- tetragonal KIr₄O₈ in I4/m, #87: r²SCAN net magnetic moment μ 0.23 μ_B/atom
- rhombohedral Nb₂CSb₂ in R3̄m, #166: r2SCAN+rVV10 resistivity–mean free path product along the worst axis 143 ×10⁻¹⁶ Ω m²
- tetragonal Ba₂CuAmO₆ in I4/mmm, #139: r²SCAN net magnetic moment μ 0.00 μ_B/atom
- monoclinic K₂GeTeS₂ in C2/m, #12: r2SCAN+rVV10 band center ε_5s − E_VBM of occupied Te states -9.88 eV, tellurium 5p occupation number per atom 4.7, band center ε_5p − E_VBM of occupied Te states -1.11 eV, sulfur 3p occupation number per atom 4.8, band center ε_3p − E_VBM of occupied S states -2.33 eV
- K5TlMo4O16 in P2/m: r²SCAN electric field gradient (EFG) V_zz at thallium nuclei -15.0 ×10²¹ V/m², asymmetry parameter η of the Tl EFG tensor 0.21
- orthorhombic TmNiGa₂ in Cmcm, #63: r²SCAN average Bader charge of Tm 1.55 e, average Bader charge of Ni -0.86 e, average Bader charge of Ga -0.34 e
- orthorhombic Pd₃Pt₂Cu₃ in Immm, #71: r²SCAN N_4d(E_F) of Pd in states/(eV·Pd atom) 0.65, N_5d(E_F) of Pt in states/(eV·Pt atom) 0.96, N_3d(E_F) of Cu in states/(eV·Cu atom) 0.32
- monoclinic C₁₇H₁₇NO in P2₁, #4: r2SCAN+rVV10 average volume per atom 9.0 Å³ per atom